DFT results

Task: estimate the r2SCAN on HSE06 geometries result for Ca on Al's site next to N on O's site in α-Al2O3 (R-3c) (charge -1, spin 1/2, about C1 symmetry, nucleus: Al with 5 O at 1.88 to 1.97 Å and 1 N at 1.96 Å, 1.96 Å from the atom with the most spin).
Answer: ²⁷Al quadrupolar coupling constant -5.36 MHz and Voronoi spin population of the atom -0.004 electrons